DFT results

- inverse spinel CuFe2O4 in Imma, on the r2SCAN+rVV10 structure: HSE (remark: on the structure from r²SCAN+rVV10) electronic permittivity 5.47
- orthorhombic Nb₂CoO₆ in Pbcn, #60: revPBE electronic permittivity 7.03
- rhombohedral AlNdO₃ in R3̄c, #167: GGA-PBE electronic permittivity 4.56
- MgTa2O6 in P42/mnm: PBE0 electronic permittivity 4.33
- trirutile Ta₂CoO₆: GGA-PBE electronic permittivity 6.76
- weissbergite (TlSbS₂) in P1̄, #2, r2SCAN+rVV10 optimized structure: r2SCAN+rVV10 with independent particles and r2SCAN+rVV10's gap electronic permittivity 10.1 [experiment: electronic permittivity = 10.732 (300 K, refractive index dispersion)]
- monoclinic V₂CaO₆ in C2/m, #12: RPBE (remark: it relaxed far from the starting structure) electronic permittivity 3.66
- BaHo2ZnO5 in Pnma: RPBE electronic permittivity 4.49
- BaFeF4 in Cmc21: PBE+U electronic permittivity 2.49
- CaTa4O11 in P6322, on the r2SCAN+D4 structure: r²SCAN electronic permittivity 4.73
- monoclinic ZrSe₃ in P2₁/m, #11, r2SCAN+rVV10 optimized structure: GGA-PBEsol (remark: on the structure from r²SCAN+rVV10) electronic permittivity 11.2
- orthorhombic MnLiPO₄ in Pnma, #62: PBE+U electronic permittivity 2.97
- orthorhombic BiCu₃O₈Se₂Cl in Pmmn, #59, r2SCAN+rVV10 optimized structure: GGA-PBEsol (remark: on the structure from r²SCAN+rVV10) electronic permittivity 6.46
- scheelite-type MoSrO₄: PBE0 electronic permittivity 3.27
- rock-salt LiCl in Fm3̄m, #225: HSE06+D3 electronic permittivity 2.92 [experiment: electronic permittivity = 2.79 (square of refractive index)]
- orthorhombic VMgLiO₄ in Cmcm, #63: PBE+D3 electronic permittivity 3.61